| formula | system | theory | remark | stable charge state q at E$_F$ = E$_V$ (Al$_{0.25}$Ga$_{0.75}$N) [e] | stable charge state at the CBM of Al$_{0.25}$Ga$_{0.75}$N [e] |
|---|---|---|---|---|---|
| O interstitial defect near the Al$_2$O$_3$–Al$_{0.25}$Ga$_{0.75}$N(0001) interface | 0.5 Å into the Al0.25Ga0.75N from interface 1, the Ga face, (0001), of Al0.25Ga0.75N against Al2O3, bonded to 1 Al + 3 Ga at charge +2, bonded to 1 Al + 2 Ga at charge -2 | HSE06 | one site in one model; shallow levels aren't counted; includes a wider rearrangement of the stack; the defect moves or rebonds away from this site; its depth differs with its charge | 2 | -2 |
| H interstitial at SiO$_2$/polar Al$_{0.25}$Ga$_{0.75}$N interfaces | 2.4 Å into amorphous SiO$_2$ from interface 2, N face (000-1) of Al$_{0.25}$Ga$_{0.75}$N against SiO$_2$, bonded to 1 O at charge +1 and to 1 Ga at charge -1 | HISS | one site in one model; shallow levels aren't counted; its depth differs with its charge | 1 | -1 |